Computed values

According to transition-state theory with Eckart tunneling on r2SCAN-D4//ωB97X-D3(BJ), the gas-phase abstraction reaction of Ti(CH3)Cl3 with NH2 to give Ti(CH2)Cl3 and NH3 (remark: not checked against measurements) has a log10 of the bimolecular rate constant in cm³/(molecule·s) at 100 °C (high-pressure limit) of -13.0, a log10 of the bimolecular rate constant in cm³/(molecule·s) at 200 °C (high-pressure limit) of -13.0, a log10 of the bimolecular rate constant in cm³/(molecule·s) at 300 °C (high-pressure limit) of -12.9 and a log10 of the bimolecular rate constant in cm³/(molecule·s) at 400 °C (high-pressure limit) of -12.9.
At the transition-state theory with Eckart tunneling on r2SCAN-D4//ωB97X-D3(BJ) level, the gas-phase ligand exchange via proton transfer TaF5 + CH3C(O)OH → Ta(CH3C(O)O)F4 + HF (remark: the same calculation in ωB97M-V missed its lab check on rates; overstated, as the saddle lies below the reactants) shows a log10 of the bimolecular rate constant in cm³/(molecule·s) at 100 °C (high-pressure limit) of -12.3, a log10 of the bimolecular rate constant in cm³/(molecule·s) at 200 °C (high-pressure limit) of -12.8, a log10 of the bimolecular rate constant in cm³/(molecule·s) at 300 °C (high-pressure limit) of -13.2 and a log10 of the bimolecular rate constant in cm³/(molecule·s) at 400 °C (high-pressure limit) of -13.4.
According to transition-state theory with Eckart tunneling on PW6B95-D3(BJ)//ωB97X-D3(BJ), the gas-phase protolysis GeH(OCH3)3 + CH3OH → Ge(OCH3)4 + H2 (remark: the same calculation in ωB97M-V missed its lab check on rates) has a log10 of the bimolecular rate constant in cm³/(molecule·s) at 100 °C (high-pressure limit) of -33.6, a log10 of the bimolecular rate constant in cm³/(molecule·s) at 200 °C (high-pressure limit) of -29.8, a log10 of the bimolecular rate constant in cm³/(molecule·s) at 300 °C (high-pressure limit) of -27.2 and a log10 of the bimolecular rate constant in cm³/(molecule·s) at 400 °C (high-pressure limit) of -25.4.
At the transition-state theory with Eckart tunneling on r2SCAN-D4//ωB97X-D3(BJ) level, CrO2Cl2(g) + HN(CH3)2(g) → CrO2(N(CH3)2)Cl(g) + HCl(g) (remark: the same calculation in ωB97M-V missed its lab check on rates) shows a log10 of the bimolecular rate constant in cm³/(molecule·s) at 100 °C (high-pressure limit) of -16.7, a log10 of the bimolecular rate constant in cm³/(molecule·s) at 200 °C (high-pressure limit) of -16.3, a log10 of the bimolecular rate constant in cm³/(molecule·s) at 300 °C (high-pressure limit) of -15.9 and a log10 of the bimolecular rate constant in cm³/(molecule·s) at 400 °C (high-pressure limit) of -15.7.